r2SCAN run on V2AlC (P63/mmc), Ga migration by the vacancy mechanism, on Al's site, paired with a vacancy of Al finished: magnetic moment of the gallium atom in the minimum-energy configuration = 0 Bohr magnetons, ΔV_rel (ground state) = -1.5 Å^3, shortest Ga–V interatomic distance in the most stable configuration = 2.67 angstrom, shortest Ga–Al interatomic distance in the most stable configuration = 2.80 angstrom
HSE06 on r²SCAN geometries run on non-crystalline In2O3, O atom (bonded to 3 In; to 4 In without the defect; 3.14 Å from the defect) at an O vacancy holding two H (charge 0; as two H on metals; the missing O was bonded to 3 In; nearest metals In at 2.2 Å, In at 2.3 Å, In at 2.4 Å, In at 3.2 Å and In at 3.2 Å) (remark: such values missed their lab check; a learned potential made the glass) finished: C_Q(¹⁷O) = 3.38 MHz
r²SCAN+rVV10 run on manganese adatom on platinum (111) finished: dTS(ad–Pt), shortest, lowest-barrier hop = 2.44 angstrom, adatom height at the transition state of the easiest hop, relative to the clean surface's outermost atom = 1.91 angstrom, net Bader charge at the saddle point of the lowest-energy hopping path = 0.94 e, Hirshfeld spin moment (absolute value) of the diffusing adatom at the top of the lowest hopping barrier = 4.61 Bohr magnetons
ωB97M-V with measured sublimation enthalpies and rev-vdW-DF2's formation energy of the solid run on the reaction 1/2 [ScCl3]2(g) + 4 SiH4(g) → ScSi(s) + 3 SiH3Cl(g) + 7/2 H2(g) (remark: this method missed its lab check) finished: heat of reaction at 298 K (ΔH) = 0.92 eV